At the r2SCAN level, lanthanum copper zinc silicide (LaCuZnSi₂) in #119 shows a perceptual lightness L* of 77, a CIE 1976 a* coordinate of 1, a b* (CIELAB color) of -2 and a chroma in the CIE L*a*b* colour space of 3.